DFT results

r2SCAN+U run on nickel manganese oxide (NiMnO3) (Pnna, no. 52) finished: lead of the best altermagnetic order over the best other = -7.2 meV per magnetic atom
r2SCAN+rVV10 run on chalcopyrite copper aluminium disulphide finished: net magnetic moment = 0.00 μB per atom
r2SCAN run on iron ruthenium boride (FeRu2B) (P-6m2, no. 187) finished: net magnetic moment = 0.00 μB per atom
r2SCAN run on rhenium manganese aluminum germanide (ReMn3Al2Ge2) (P-4m2, no. 115) finished: volume = 14.0 Å³ per atom
r2SCAN run on lithium vanadium arsenide (LiV7As8) (C2/m, no. 12) finished: volume = 16.4 Å³ per atom
r2SCAN+rVV10 run on Mg2Cr2S5 (C2/m) finished: density = 3.17 g/cm³, energy above competing phases = 28 meV/atom, cohesive energy = 4.27 eV/atom
r2SCAN run on ZnW2O5 (R3m) finished: density = 9.47 g/cm³, energy above competing phases = 41 meV/atom, cohesive energy = 5.92 eV/atom, states at Fermi level = 0.12 per eV per atom
r2SCAN+rVV10 run on Mg2VSe4F (C2/m, no. 12) finished: formation energy = -1.46 eV per atom
r2SCAN run on PbZr2O2 (I4/mmm) finished: shear modulus = 40 GPa, Young's modulus = 110 GPa
PBEsol run on Zr-Nb-Fe compound Zr2Nb3Fe7 (P-3m1, no. 164), (10-10) surface finished: surface energy = 2.72 J/m²
r2SCAN run on AlMoSiO5 (Pmc21), (101) surface (remark: may be polar) finished: surface energy = 1.40 J/m²
r2SCAN+U run on chromium niobium oxide (Cr2NbO6) (P2/c, no. 13) finished: volume = 11.4 Å³ per atom
r2SCAN run on Co2PdAuGe2 (Amm2) finished: density = 10.96 g/cm³, energy above competing phases = 189 meV/atom, cohesive energy = 4.12 eV/atom, states at Fermi level = 0.25 per eV per atom
r2SCAN run on thulium(II) telluride (Fm-3m, no. 225) (remark: 4f levels left out) finished: computed band gap = 0.00 eV [measured: band gap = 0.3 eV (4f-5d gap)]
r2SCAN run on nickel gallium zirconium nitride (NiGa2ZrN4) (P-3m1, no. 164) finished: computed band gap = 0.00 eV
r2SCAN+rVV10 run on Cu3VS3 (C2/m) finished: largest atomic moment = 1.93 μB, magnetisation = 0.21 T, size of the spin polarisation at Fermi level = 96 %, lead of parallel spins over the best other order = 15.8 meV per magnetic atom
HSE06 run on barium hexafluoroantimonate (P-1, no. 2) finished: computed band gap = 7.38 eV
r2SCAN run on neodymium titanium antimonide (NdTi5Sb) (R3m, no. 160) finished: formation energy = -0.16 eV per atom
r2SCAN+rVV10 run on Ru3As2 (P2/m) finished: volume = 15.2 Å³ per atom
r2SCAN+U run on Sr2MnTc3O9 (Pnma) finished: bulk modulus = 190 GPa
r2SCAN run on Ca5GeP2 (P63/mmc, no. 194) finished: volume = 28.5 Å³ per atom
HSE06 run on B2Te3S6 (R-3c, no. 167) finished: computed least direct gap = 1.25 eV
r2SCAN run on gallium germanide (Ga7Ge2) (C2/m, no. 12) finished: density = 5.65 g/cm³, cohesive energy = 3.01 eV/atom, states at Fermi level = 0.153 per eV per atom
r2SCAN run on Sc-Zr-Al compound Sc2ZrAl (P4/mmm, no. 123) finished: shear modulus = 47 GPa, Young's modulus = 117 GPa
r2SCAN run on scandium molybdenum nitride (ScMoN2) (R-3, no. 148) finished: density = 6.36 g/cm³, energy above competing phases = 58 meV/atom, cohesive energy = 6.12 eV/atom, states at Fermi level = 0.49 per eV per atom
rev-vdW-DF2 run on lithium tin arsenide (LiSn2As2) (P-3m1, no. 164) finished: density = 5.25 g/cm³, energy above competing phases = 31 meV/atom, states at Fermi level = 0.33 per eV per atom
r2SCAN run on Nb2Mo2Mn8InAlSn2 (P4/mmm, no. 123) finished: bulk modulus = 117 GPa
r2SCAN run on Ga2AlB3 (P-1) finished: density = 4.34 g/cm³, energy above competing phases = 96 meV/atom, cohesive energy = 4.58 eV/atom, states at Fermi level = 0.19 per eV per atom
r2SCAN run on Co-Pt compound Co13Pt3 (Pmm2, no. 25) finished: net magnetic moment = 1.58 μB per atom
HSE06 run on h-YFO (P63cm, no. 185) finished: computed least direct gap = 3.05 eV, density = 5.15 g/cm³, energy above competing phases = 14 meV/atom [measured: YFeO3 (Pnma): band gap = 2.6 eV; YFeO3 (perovskite, Pnma): density = 5.667 g/cm³ (from unit-cell volume)]
r2SCAN run on Ta-Co-Ga compound TaCo6Ga (Fm-3m, no. 225) finished: volume = 11.9 Å³ per atom
r2SCAN run on tantalum tungsten carbide (Ta2W2C3) (R-3m, no. 166), (10-17) surface finished: surface energy = 1.80 J/m²